## tetragonal Ru₂Sn₃, (102) surface plane, Sn termination above Sn and Sn and, on the other side, Sn termination above Sn and 2 Ru
r2SCAN meta-GGA results
average surface formation energy: 1.31 J/m²
tensile surface stress averaged over both faces and all in-plane directions: 1.5 N/m

## 6R-TaSe2 (space group R3m), (0001) surface, ending in Se over Ta, Se and Se and, on the other side, ending in Se over Ta
r²SCAN+rVV10 results
average surface formation energy: 0.21 J/m²
E_cleav: 26.1 meV Å⁻²
tensile surface stress averaged over both faces and all in-plane directions: -0.1 N/m

## La₃Co₂Al₃ (space group C2/m, no. 12), (001) surface plane, Al termination above La and, on the other side, La termination above Co
r2SCAN meta-GGA results
average surface formation energy: 1.00 J/m²
tensile surface stress averaged over both faces and all in-plane directions: 0.9 N/m

## Ru₂NbIn (space group Fm-3m, no. 225), (111) surface plane, Ru termination above Nb and, on the other side, In termination above Ru
r2SCAN meta-GGA results
average surface formation energy: 2.84 J/m²
tensile surface stress averaged over both faces and all in-plane directions: 3.8 N/m

## NdCoC₂ (space group Cc, no. 9), (110) surface plane, Nd termination above Co and, on the other side, Nd termination above C
r2SCAN meta-GGA results
average surface formation energy: 1.87 J/m²
tensile surface stress averaged over both faces and all in-plane directions: 0.9 N/m

## Mg₃Fe₂O₇ (space group Cmc2₁, no. 36), (100) surface plane, MgO termination above O and, on the other side, O termination above Fe, O and Mg
r²SCAN+U results
average surface formation energy: 1.16 J/m²
depth of empty surface states below the conduction band minimum: 0.36 eV
tensile surface stress averaged over both faces and all in-plane directions: 0.7 N/m

## LaAuAl3 (space group I4mm), (101) surface, ending in half a plane of La over Al
r2SCAN meta-GGA results
average surface formation energy: 1.44 J/m²
tensile surface stress averaged over both faces and all in-plane directions: 1.1 N/m

## HfFeSi₂ (space group Immm, no. 71), (011) surface plane, a half layer of Hf termination above Si
r2SCAN meta-GGA results
average surface formation energy: 2.17 J/m²
tensile surface stress averaged over both faces and all in-plane directions: 2.0 N/m

## CaNb₃O₈ (space group Cm, no. 8), (001) surface plane, O termination above 2 O and, on the other side, 2 O termination above CaNbO
r2SCAN meta-GGA results
average surface formation energy: 0.71 J/m²
tensile surface stress averaged over both faces and all in-plane directions: 3.1 N/m

## RuRh4Al5 (space group P4/mmm), (100) surface, ending in RuRh4 over 5 Al and, on the other side, ending in 5 Al over RuRh4
r2SCAN meta-GGA results
average surface formation energy: 3.11 J/m²
tensile surface stress averaged over both faces and all in-plane directions: 2.0 N/m

## PdVS₂ (space group P-6m2, no. 187), (10-10) surface plane, PdS₂ termination above V and, on the other side, V termination above PdS₂
r2SCAN meta-GGA results
average surface formation energy: 1.00 J/m²
tensile surface stress averaged over both faces and all in-plane directions: 0.2 N/m

## Y₈Si₁₁ (space group Imm2, no. 44), (001) surface plane, 2 Y termination above 2 Si and 2 Si and, on the other side, 2 Y termination above 2 Si and Si
r2SCAN meta-GGA results
average surface formation energy: 1.17 J/m²
tensile surface stress averaged over both faces and all in-plane directions: 1.0 N/m